DFT results

crystal & space group & system & theory & remark & defect formation energy [eV] \\
\hline
CaHfO$_{2}$F$_{2}$ & R3m, no. 160 & V$_{\mathrm{Ca}}$ (q = 0), relative to the pure elements, supercell of 24 atoms & DFT (LDA) & doubtful & 11.07 \\
CsSi & Cmcm, no. 63 & B$_{\mathrm{i}}$ (q = 0), 36-atom cell, Cs-rich growth conditions & optB88-vdW & doubtful: it includes the strain energy of another functional's geometry & 1.21 \\
InAl5PAs5 & Cm & neutral As vacancy (site 5 of 5), 36-atom cell, from the pure elements & AM05 & doubtful: it includes the strain energy of another functional's geometry & 3.34 \\
Sr$_{2}$CuO$_{3}$ & Immm, no. 71 & Sr$_{\mathrm{Cu}}$ (q = 0), relative to the pure elements, supercell of 30 atoms & MACE-MPA-0 (machine-learned potential) & - & -1.07 \\
YSi$_{2}$TaO$_{8}$ & I-4m2, no. 119 & Ta$_{\mathrm{Si}}$ (q = 0) (site 2 of 2), relative to the pure elements, supercell of 36 atoms & DFT (PBE) & doubtful: it includes the strain energy of another functional's geometry & 2.42 \\
ZrTi3O8 & C222 & neutral Ti interstitial, 36-atom cell, from the pure elements & DFT (r2SCAN) & doubtful: it includes the strain energy of another functional's geometry & -0.79 \\
Ge$_{3}$Si$_{2}$C & Imm2, no. 44 & V$_{\mathrm{C}}$ (q = 0), relative to the pure elements, supercell of 30 atoms & DFT (PBE) & doubtful: it includes the strain energy of another functional's geometry & -0.73 \\
3C-SiC & - & He$_{\mathrm{i}}$ (q = 0), 54-atom cell, Si-rich growth conditions & SevenNet-0 (machine-learned potential) & - & 1.88 \\
half-Heusler ScPdSb & - & V$_{\mathrm{Sc}}$ (q = 0), relative to the pure elements, supercell of 24 atoms & PET-OMAD-S (machine-learned potential) & - & 3.60 \\
MoVS$_{3}$Se & P3m1, no. 156 & v$_{\mathrm{V}}$ (q = 0), relative to the pure elements, supercell of 24 atoms & PET-OMat-S (machine-learned potential) & doubtful: it includes the strain energy of another functional's geometry & 5.28 \\
Cu2ZnSiSe4 & I-4 & neutral Zn-on-Cu antisite (site 2 of 2), 32-atom cell, from the pure elements & PET-OMAD-S (machine-learned potential) & - & -0.16 \\
Hf$_{2}$CN & P-3m1, no. 164 & V$_{\mathrm{N}}$ (q = 0), relative to the pure elements, supercell of 36 atoms & DFT (r2SCAN) & doubtful & 2.79 \\